{"compound": "Ag2GeP2", "space_group": "No. 122", "method": "r²SCAN", "electric field gradient (EFG) V_zz at silver nuclei [×10²¹ V/m²]": 14.6, "EFG asymmetry parameter η at the Ag site": 0.07, "electric field gradient (EFG) V_zz at germanium nuclei [×10²¹ V/m²]": 4.93, "EFG asymmetry parameter η at the Ge site": 0.00, "size of the Ge NMR quadrupolar coupling C_Q [MHz]": 23.4, "highest nuclear quadrupole resonance frequency of germanium [MHz]": 3.89}
{"compound": "Rb3Na(SeO3)2", "space_group": "P-3m1", "method": "HSE", "calculated VBM–CBM gap [eV]": 5.5}
{"compound": "Zn4AuAg3Ba2", "space_group": "No. 115", "method": "r²SCAN", "atomic volume [A^3/atom]": 23}
{"compound": "Cs3Bi2", "space_group": "C2/c", "method": "HSE", "calculated lowest direct bandgap [eV]": 0.13}